Simulation summary

When the (001) face of intermetallic VAl12 (Im-3) (11.3 Å thick layer) is calculated with HSE06 (remark: doubtful: it includes the strain energy of another functional's geometry), the surface energy γ is 1.17 J/m^2.
When the (001) surface of SrSeO4 (I41/a) (6.1 Å film) is calculated with LDA (remark: doubtful: it includes the strain energy of another functional's geometry), the surface energy γ is 0.67 J/m^2.
When the (110) surface of RuRhZnSn (F-43m) (6.5 Å film) is calculated with PBEsol, the surface energy γ is 1.78 J/m^2.
We ran EAM (force field) on the (100) face of intermetallic Fe5Ni7 (C2/m) (5.3 Å thick layer) and found that its surface energy γ is 1.73 J/m^2.
We ran MACE-MPA-0+D3(BJ) (machine-learned potential) on the (110) face of magnesium tin nitride (MgSnN2) (I-42d) (8.5 Å thick layer) and found that its surface energy γ is 2.02 J/m^2.
When the (100) face of CaCoNiSi2 (calcium cobalt nickel silicide) (I-4m2) (7.7 Å thick layer) is calculated with rMS-RPBEl (remark: doubtful: it includes the strain energy of another functional's geometry), the surface energy γ is 1.55 J/m^2.
When the (100) surface of U2Ru2Sn (P4/mbm) (7.5 Å film) is calculated with PBEsol+SOC (remark: doubtful: it includes the strain energy of another functional's geometry), the surface energy γ is 1.86 J/m^2.
When the (010) face of intermetallic Ca2Pd2Bi (C2/c) (11.3 Å thick layer) is calculated with HSE06 (remark: doubtful: it includes the strain energy of another functional's geometry), the surface energy γ is 0.73 J/m^2.
We ran LDA on the (010) surface of Ge2Si2C (Cm) (7.2 Å film) (remark: doubtful: it includes the strain energy of another functional's geometry) and found that its surface energy γ is 1.39 J/m^2.
When the (001) face of UWC2 (uranium tungsten carbide) (Pnma) (16.5 Å thick layer) is calculated with r2SCAN+D3(BJ), the surface energy γ is 3.58 J/m^2.
We ran r2SCAN on the (100) face of BeCu2Br4 (beryllium copper bromide) (I-42m) (5.6 Å thick layer) and found that its surface energy γ is 0.15 J/m^2.
We ran r2SCAN on the (11-20) face of niobium gallium carbide MAX phase (6.2 Å thick layer) and found that its surface energy γ is 2.50 J/m^2.